Simulation summary

With DFT-r2SCAN, we obtain for TbGa6 in P4/nbm a smallest gallium–gallium separation d_min of 2.42 Å and a Tb–Ga nearest-neighbor distance of 3.06 Å. With DFT-r2SCAN, we obtain for Sr2Zn3InSn4 in P-4m2 a Zn–Sn nearest-neighbor distance of 2.62 Å, an In–Sn nearest-neighbor distance of 2.87 Å and a Sr–Sn nearest-neighbor distance of 3.62 Å. With r2SCAN shifted to the HSE06 gap, we obtain for Ag2CuF4 in C2/m a refractive index along the b axis at 589 nm of 1.81, a refractive index at 589 nm in a direction 4° from the a axis of 1.96 and a refractive index at 589 nm nearly normal to the ab plane of 2.03. With DFT-r2SCAN, we obtain for YbRhB4 in Pbam a real part of the dielectric function at 633 nm of 8.2 and an ε2 at 633 nm of 17. With r2SCAN+rVV10, we obtain for C16H12Cl3NO4 in P1 a formation energy from the elements of -0.2 eV per atom. With r2SCAN shifted to the HSE06 gap, we obtain for NaEr(PO4)F in C2/m (remark: 4f levels left out) an energy at which direct absorption first reaches 1 per micrometre of 8.44 eV, a computed absorption threshold measured from the band-gap energy of 0.89 eV, an energy at which direct absorption first reaches 10 per micrometre of 8.66 eV, a direct optical absorption coefficient α at λ = 589 nm of 0.00 per μm and a theoretical maximum power conversion efficiency of a 0.5 μm thick solar cell from direct absorption of 0.0 %. Calculations on C6H4Cl2N2NiS in Pmma with r2SCAN+rVV10 yield a b-axis hole effective mass of 0.86 m₀ and an effective hole mass parallel to a of 5.5 m₀. Calculations on ErNiGa2 in Cmcm with DFT-r2SCAN yield an elastic stiffness constant C11 of 194 GPa, an elastic stiffness constant C12 of 77.8 GPa, an elastic stiffness constant C13 of 105 GPa, an elastic stiffness constant C22 of 157 GPa, an elastic stiffness constant C23 of 48.2 GPa and an elastic stiffness constant C33 of 176 GPa.